Task: estimate the r2SCAN result for MgIn7 (Fm-3m).
Answer: resistivity ρ at 300 K 13.0 μΩ·cm

Task: estimate the r2SCAN result for RhCu₈ (I4/mmm).
Answer: resistivity ρ at 300 K 4.5 μΩ·cm

Task: estimate the r2SCAN result for AlTi3N2 (P63/mmc).
Answer: resistivity ρ at 300 K 64.0 μΩ·cm

Q: What does r2SCAN give for Ni2Ga2Al (P-3m1)?
A: The resistivity ρ at 300 K is 6.0 μΩ·cm.

Q: What does r2SCAN give for ScPdSi (Pnma)?
A: The resistivity ρ at 300 K is 72.0 μΩ·cm.

Task: estimate the r2SCAN result for NdAu₂In (Fm-3m).
Answer: resistivity ρ at 300 K 33.0 μΩ·cm

Q: What does PBEsol + SOC give for MgZn2-type CeOs₂?
A: The resistivity ρ at 300 K is 110.0 μΩ·cm.

Q: What does r2SCAN give for Mo2NiB2 (Immm)?
A: The resistivity ρ at 300 K is 24.0 μΩ·cm.
In experiments on it, the resistivity is 41.5 μΩ cm.

Task: estimate the r2SCAN result for LiCaPb (P-6m2).
Answer: resistivity ρ at 300 K 53.0 μΩ·cm

Task: estimate the r2SCAN result for NaCl-type TmBi.
Answer: resistivity ρ at 300 K 26.0 μΩ·cm

Q: What does r2SCAN give for LuPtIn (P-62m)?
A: The resistivity ρ at 300 K is 35.0 μΩ·cm.

Task: estimate the PBEsol + SOC result for A15 Zr3Au (Pm-3n).
Answer: resistivity ρ at 300 K 49.0 μΩ·cm

Task: estimate the r2SCAN result for D022 VNi₃ (I4/mmm).
Answer: resistivity ρ at 300 K 14.0 μΩ·cm

Q: What does PBEsol give for MnCoRhGe (F-43m)?
A: The resistivity ρ at 300 K is 16.0 μΩ·cm.

Q: What does r2SCAN give for Ti₄As₃ (I-43d)?
A: The resistivity ρ at 300 K is 120.0 μΩ·cm.

Task: estimate the r2SCAN result for antiperovskite La₃InN.
Answer: resistivity ρ at 300 K 40.0 μΩ·cm